Simulation summary

* NaIn2AlTe4 [#23]: r2SCAN+rVV10 volumetric mass density 5.39 g cm⁻³, E_hull (compound itself excluded from the hull) 36 meV per atom, cohesive energy of the solid 3.11 eV atom⁻¹
* AcCoPb2 [#63]: PBEsol volumetric mass density 11.30 g cm⁻³, density of states at the Fermi energy 0.68 per eV per atom
* B20 PdGa: r2SCAN volumetric mass density 9.92 g cm⁻³, E_hull (compound itself excluded from the hull) -75 meV per atom, cohesive energy of the solid 4.13 eV atom⁻¹, density of states at the Fermi energy 0.26 per eV per atom
* Na2SiOTe2 [#4]: r2SCAN volumetric mass density 3.62 g cm⁻³, cohesive energy of the solid 3.72 eV atom⁻¹
* LaDyAl2O6 [R32]: r2SCAN volumetric mass density 7.13 g cm⁻³, E_hull (compound itself excluded from the hull) 32 meV per atom
* Cu3Si5P8 [C2]: r2SCAN volumetric mass density 3.38 g cm⁻³, E_hull (compound itself excluded from the hull) 8 meV per atom, cohesive energy of the solid 4.15 eV atom⁻¹, density of states at the Fermi energy 0.29 per eV per atom
* Pd4PtZnSe [#123]: r2SCAN volumetric mass density 11.55 g cm⁻³, E_hull (compound itself excluded from the hull) 1 meV per atom, cohesive energy of the solid 4.07 eV atom⁻¹, density of states at the Fermi energy 0.22 per eV per atom
* K3BaMgSi [#59]: r2SCAN volumetric mass density 1.54 g cm⁻³, E_hull (compound itself excluded from the hull) 54 meV per atom, cohesive energy of the solid 2.01 eV atom⁻¹, density of states at the Fermi energy 0.53 per eV per atom
* RbBr3 [#123]: r2SCAN+rVV10 volumetric mass density 2.89 g cm⁻³, cohesive energy of the solid 2.26 eV atom⁻¹
* AgO [#223]: r2SCAN volumetric mass density 7.91 g cm⁻³, E_hull (compound itself excluded from the hull) 37 meV per atom, cohesive energy of the solid 2.97 eV atom⁻¹, density of states at the Fermi energy 0.66 per eV per atom [lab value: AgO (P21/c): density 7.483 g/cm³ (298 K)]
* FeIr4Zn3 [#229]: r2SCAN volumetric mass density 15.74 g cm⁻³, E_hull (compound itself excluded from the hull) 35 meV per atom, cohesive energy of the solid 4.90 eV atom⁻¹, density of states at the Fermi energy 0.41 per eV per atom
* 4Hb-TaSe2 [P63/mmc]: PBEsol volumetric mass density 8.91 g cm⁻³, density of states at the Fermi energy 0.57 per eV per atom [lab value: TaSe2 (α): density 8.6 g/cm³]